Crystal  Symmetry  Case  Method  Result
Al2Ag3Au3  P-62m  mercury substituting for gold (Hg_Au), 1 of 9 replaced  DFT (r2SCAN)  lattice constant a 7.355 Å; lattice constant c 2.914 Å; mean distance from the doped site to its 12 nearest neighbours 2.906 Å; change in volume per atom 1.149 %
Sn2Hf3S3Se7  P3m1  antimony substituting for sulfur (Sb_S) (site 2 of 3), 1 of 9 replaced  r2SCAN+D3(BJ)  lattice constant a 3.753 Å; lattice constant c 30.66 Å; mean distance from the doped site to its 3 nearest neighbours 2.866 Å; change in volume per atom 0.396 %